Simulation summary

* Sn3GeS3Se5 [Pm], substitutional Ga impurity at the Sn site (next to 2 S and 4 Se), substituted fraction x = 1/6: rVV10 calculated occupied-unoccupied gap 0.000 eV
* Ca2LaGa6 [P6/mmm]: PET-MAD-S 1.6 (machine-learned potential) atomic volume 23.1 Å³ per atom
* TiNbCo6 [P-6m2], W substituting for Nb, 1 in 6: r2SCAN meta-GGA substitution energy 0.20 eV
* TiPt4Se5Te5 [P3m1], substitutional Br impurity at the Te site (site 2 of 5), substituted fraction x = 1/15: MACE-MPA-0 (machine-learned potential) (remark: doubtful: it includes the strain energy of another functional's geometry) substitution energy 0.36 eV
* MgHf4N5 [I4/m]: MACE-MPA-0 (machine-learned potential) E_f -1.71 eV/atom
* (1 1 0) MnRuIrGe surface [F-43m], 4.2 Å thick film: GGA-PBEsol calculated bandgap 0.00 eV
* (11-20) LaNiSi2 surface [R-3m], 3.9 Å thick film: r2SCAN meta-GGA specific surface energy 1.38 J/m²
* Sn2Si7C [R3m], (11-20) surface, 3.8 Å film: PET-OMAD-S (machine-learned potential) specific surface energy 1.01 J/m²